{"formula": "Nb2TaV2", "sg": "Cm", "xc": "WC", "remark": "doubtful: it includes the strain energy of another functional's geometry", "TaNb4–TaV4 mixing energy (I4/m endmembers as reference) [meV/atom]": 44.40}